[r²SCAN+rVV10//rev-vdW-DF2] reaction CH2C* → CH2* + C* on Al/Cu-terminated η2-CuAl(001) (axes b < c < a) (remark: not checked against measurements): reaction energy relative to isolated adsorbed species, without coadsorbate interactions = 0.31 eV
[PBEsol + non-self-consistent spin-orbit coupling on rescaled r²SCAN geometries] OsAl in No. 221, unsupported nanowire of diameter 1.21 nm with its axis along [110], made, 36 atoms per repeat, as Al18Os18 (remark: functionals differ widely on its moments; run without spin, though it may be magnetic): N(EF) = 0.739 states/(eV atom)
[r²SCAN+rVV10] GaN with dual cation substitution by Ca (16.7%) and Si (16.7%) in the layered-hexagonal (h-BN-type) phase, layers held planar, clamped to the wurtzite phase's (0001) plane at +2% biaxial strain, one quasi-random Ga32Ca8Si8N48 cell: cell volume normalised by the number of cation sites = 22.92 Å3, c/a lattice parameter ratio = 1.476, σin-plane, mean (+ tensile, − compressive) = -7.1 GPa
[r²SCAN] zincblende cadmium(II) telluride, Cr(Cd), net spin 4 μB at charge 0 and 5 μB at charge -1 (remark: the carrier changes its orbital on the way; such barriers missed their lab check, and real ones can be far lower): classical thermal barrier for electron capture from the 1D configuration-coordinate model, starting charge state 0 = 0.00 eV, electron capture barrier from Marcus theory (initial charge state 0) = 0.00 eV, Marcus-theory energy barrier to hole capture, initial charge -1 = 1.43 eV
[HSE06 on r²SCAN geometries] Zn-site-doped ZnO (P63mc, [Ce]/([Ce]+[Zn]) = 2.78%, N_Ce = 1.2×10²¹ cm⁻³), periodic array of neutral dopants, at the undoped r2SCAN lattice, site symmetry m, no spin-orbit coupling (remark: not checked against measurements; another form is close in energy, and other methods may prefer it): calculated VBM-referenced mean energy of the in-gap impurity band (IB) for majority spin = 1.90 eV, calculated bottom of the majority-spin impurity band in the band gap, measured from the valence band maximum = 1.83 eV, calculated height of the majority-spin in-gap dopant band top above the VB edge = 1.92 eV, in-gap impurity band filling (majority spin) = 100 %, weight of the majority-spin in-gap impurity states on the Ce site = 91 %, weight of the majority-spin in-gap impurity band on the neighbors of Ce = 3 %
[r²SCAN+rVV10] ferroelectric o-phase (Pca21) Hf0.5Zr0.5O2 (001) layer between two grounded O-terminated IrO2 (100) contacts, 8 cation planes thick, ordered alloy, rutile IrO2 strained to fit the film, abrupt single-domain model, polarization counted from cubic fluorite, with 1/2 O added for each outermost cation at its top interface, polarized toward the top interface, planes counted from the interface that the polarization points away from (remark: not checked against measurements; an electrode reconstructed): out-of-plane polar cation–anion displacement in cation layer 8 = 0.39 Å
[r²SCAN on r²SCAN+rVV10 geometries] SiO2(101) (α-cristobalite, single SiOH: 4.9 nm⁻²), adsorbed product of the step O-HfCl3* + H → O-HfCl2* + HCl (earlier: HfCl4 binds at O-H and loses Cl as HCl), coverage 0.61 per nm² (remark: the product may have lower forms): adsorption-induced vacuum level shift ΔE_vac (relative to the surface without adsorbate) = 0.41 eV
[r²SCAN+rVV10] β-phase Si3N4 (0001) surface with areal densities of 6.0 NH2/nm² and 6.0 NH/nm², band of the rock of NH2 bonded to Si (3 modes per cell) at the reacting site before the step N-H* + Ru(EtCp)(dmpd) → N-Ru(EtCp)* + Hdmpd (dmpd = 2,4-dimethylpentadienyl), 1.5 nm² cell (remark: such values missed their lab check in r2SCAN+rVV10): harmonic frequency ω of the band's lowest-frequency mode = 875 cm⁻¹, ω_harm (highest mode of the band) = 910 cm⁻¹, harmonic IR band position for out-of-plane polarization = 902 cm⁻¹, harmonic wavenumber for an electric field parallel to the surface = 876 cm⁻¹
[PBE0-D3(BJ)//ωB97X-D3(BJ)] gas-phase dissociative electron attachment e⁻ + CrO2Et2 → Cr(O)Et2 + O⁻ (remark: not checked against measurements; the double hybrid and the other functionals disagree): thermochemical threshold at 0 K = 3.55 eV
[r²SCAN on r²SCAN+rVV10 geometries] bare θ-TaN(0001), ending in Ta, N atom (in C2H6N; bonded to 2 C, and to 3 Ta of the surface) of reacted SiMe2(NMe2)2 (split into C4H12NSi (on Ta) and C2H6N (on Ta)), coverage 1.12 per nm² (remark: the surface is metastable, as it has a lower form; other products may be lower): Bader atomic charge q(N) in the electronic ground state = -1.32 e, N Bader charge (core-hole state, incl. hole charge) = -1.24 e, number of electrons gained by the adsorbate on core-hole formation from Bader analysis, which overestimates the charge transfer = 0.62
[TASK on r²SCAN+rVV10 geometries] short-circuited Mo(110)/Pca2_1-ZrO2(001)/Mo(110) heterostructure, 8 cation planes thick, bcc Mo strained to fit the film, abrupt single-domain model, polarization counted from cubic fluorite, with 1 O added for each outermost cation at its top interface, at the top electrode (remark: the same calculation in r2SCAN+rVV10 missed its lab check; includes any change in the interface's bonding): n-type SBH difference between polarization states (away from minus toward the electrode) = 0.37 eV
[GGA-PBEsol] a single Sn adatom at an A step (with a square microfacet) of Zn(0001) (remark: the same calculation in r2SCAN+rVV10 missed its lab check on metal adatoms): E_ads at the step foot (vs. free atom, negative = bound) = -3.784 eV
[r²SCAN+rVV10] HfO2 (polar orthorhombic Pca2₁) doped with Be on 3.12% of the cation sublattice and charge-balanced by vacancies on 1.56% of O sites, (111) film at -2% biaxial strain, one quasi-random Hf31BeO63 cell, uniform polarization reversal with oxygen crossing the cation planes, through Pbcm: anion switching displacement relative to the cations (mean) = 0.685 Å, effective charge per anion over the polarisation reversal path = -2.03 e
[r²SCAN+rVV10 on rev-vdW-DF2 geometries] bare CoSi2(111), ending in a Si-Co-Si trilayer, ordered monolayer of the thiol C10H5F17S (R-SH → RS* + ½ H2, R = 1H,1H,2H,2H-perfluorodecyl), 2.73 molecules per nm², 1 per cell (remark: this kind of calculation missed its lab check; such changes were mostly too negative): work function change upon coating = -0.28 eV
[HISS] interstitial O near the interface of SiO2 on Si(001) under 1.5% biaxial tension, 5.1 Å into the amorphous SiO2 from interface 2, bonded to 1 O + 1 Si at charge 0, bonded to 2 Si at charge -2 (remark: one site in one model; the defect moves or rebonds away from this site; its depth differs with its charge; the same calculation in HSE06 missed its lab check): thermodynamic transition level ε(0/-1) relative to the Si valence band maximum = 0.21 eV
[r²SCAN+rVV10] TiO2 termination of the clean tetragonal SrTiO3(001) surface, etch step *OH + *OH → *O + H2O(g) (H2O forming from OH and a neighbouring OH; once the site has reacted with 2 HF), 1.21 nm² cell (remark: not checked against measurements; a higher saddle may lie on the way; the initial surface may have a lower form): overall activation energy with desorption included, taken as the largest climb from any state to a later one = 1.33 eV
[r²SCAN molecular dynamics] initially clean TiN(100) with 2.8 H atoms added per nm², recoil ejection of TiH from the surface, kick along the outward normal to the group TiH as a whole, which has 5 Ti-N bonds to the surface and whose Ti lies 1.74 Å below the highest atom, 0.71 nm² cell at 0 K, one trajectory after a recoil of 8.873 eV: maximum restoring force on TiH = 4.71 eV/Å, height gain of the TiH at peak restoring force = 1.27 Å, angle between the TiH velocity and the surface normal at the moment of escape = 9 °, E∥ of TiH as it clears the surface = 0.01 eV, kinetic part of the TiH rovibrational energy at escape = 0.01 eV, kinetic energy Ek of the slab as the TiH comes free of the surface = 0.70 eV
[r²SCAN on r²SCAN+rVV10 geometries] hydrogen-passivated Si(100)-2×1 surface with a single H on every dimer atom, reacted MoOCl4 (split into Cl4Mo (on H) and O (on Si)), coverage 0.85 per nm² (remark: other products may be lower): adsorption-induced vacuum level shift ΔE_vac (relative to the surface without adsorbate) = 0.78 eV
[a mean-field microkinetic model on r²SCAN+rVV10//rev-vdW-DF2 (worse than guessing on published processes)] RhCl3/Zn(C2H5)2 thermal ALD process for Rh on Rh(111), doses: 10 Pa for 2 s then 100 Pa for 10 s, with 5 s purges (remark: this model missed its lab check; saturation is unsure, as dense layers rebuild the surface; the slab's lower magnetic state isn't used; no growth of Rh, with solid C favoured; that may be false, as this functional puts deposition too far uphill; the cycles swing, perhaps falsely, and their mean is taken): net growth per cycle of rhodium at a deposition temperature of 100 °C = 0.017 atoms/nm²
[LDA] polar orthorhombic (Pca21) HfO2 with Se on 3.12% of the anion sites, stress-free, Hf32O62Se2 cell, single domain, axis 1 the long one and 3 along the polarization as counted from fluorite (remark: not checked against measurements): C44 = 57 GPa, C55 = 95 GPa, C66 = 136 GPa
[RPBE] isolated Ni adatom on Cu(110) under 1.5% biaxial compressive strain (remark: not checked against measurements): hopping barrier in the direction with the second-lowest diffusion barrier = 1.457 eV, activation energy for adatom exchange with a surface atom = 0.245 eV
[DD-r²SCAN] wurtzite aluminium nitride in No. 186, Li(Al), net spin 3 μB at charge +1 and 2 μB at charge 0, in a metastable form at charge 0 (remark: the spin is unsure): donor level (0/+1) above Ev = 1.04 eV, donor level (0/+1) below Ec = 5.60 eV
[HSE06+rVV10 on r²SCAN+rVV10 geometries] free-standing monolayer h-BN with a Stone-Wales defect and one adsorbed Nb atom, where it lands from above, in a periodic sheet of 72 atoms (remark: the atom heals the defect): absolute HOMO level on the vacuum scale, atom side = -3.81 eV, LUMO energy relative to the vacuum level on the atom's side = -2.28 eV
[r²SCAN] sinoite (disilicon dinitride oxide), Sc(Si), charge -1 (remark: such values missed their lab check; the frozen core may make Si's shifts 10 to 20% too large): initial-state Si 2p BE shift vs. pristine bulk (one atom at 3.0 Å from the defect center, lower-valued of 2 distinct environments there) = -0.99 eV, initial-state Si 2p core-level binding energy shift relative to the pristine crystal for an atom 3.0 Å from the defect center (higher value of 2 inequivalent site types at that distance) = -0.90 eV, initial-state ΔEB(Si 2p) w.r.t. perfect crystal (avg. of 2 atoms at r = 3.1 Å from defect center, lower-valued of 2 site types at this r) = -0.96 eV, initial-state Si 2p core-level binding energy shift relative to the pristine crystal for an atom 3.1 Å from the defect center (higher value of 2 inequivalent site types at that distance) = -0.90 eV, Si 2p initial-state CLS (binding-energy scale, perfect-crystal reference) of one atom at a distance of 3.2 Å from the defect centre = -1.08 eV, Si 2p initial-state CLS (binding-energy scale, perfect-crystal reference) of one atom at a distance of 3.3 Å from the defect centre = -0.90 eV